low-density a-InGaZnO4 (ρ = 4.75 g/cm³), O atom (of a hydroxyl; neighbours In at 2.18 Å (which has 5 O), In at 2.20 Å (6 O); H at 0.970 Å; 0.97 Å from the defect) at interstitial H (charge +1; as a hydroxyl; nearest metals In at 2.6 Å, In at 2.6 Å, Ga at 2.8 Å, Zn at 3.4 Å and In at 3.5 Å), 1 eV broadening, energy scale calibrated to ZnO's measured peak by r2SCAN with a full core hole (remark: such values missed their lab check; a learned potential made the glass) → rising-edge energy at 0.25 Mb in the O K-edge absorption spectrum 533.12 eV, normalized first moment of the O K-edge XAS spectrum over 528–548 eV 538.97 eV, energy position of peak 1 of 3 in the O K-edge X-ray absorption near-edge structure 535.2 eV, O K-edge NEXAFS peak energy (2nd peak out of 3) 539.8 eV, photon energy at the 3rd of 3 O K-edge absorption maxima 545.7 eV